Simulation summary

| Compound | Case | Functional | Ti-F distance (breaking bond) [Å] | Ti-F Mayer bond order (breaking bond) | H-Cl distance (breaking bond) [Å] | H-Cl Mayer bond order (breaking bond) | Ti-Cl distance (forming bond) [Å] | Ti-Cl Mayer bond order (forming bond) |
|---|---|---|---|---|---|---|---|---|
| the transition state of the gas-phase protolysis TiCl3F + HCl → TiCl4 + HF | singlet path | ωB97X-D3(BJ) | 1.98 | 0.52 | 1.52 | 0.51 | 2.52 | 0.62 |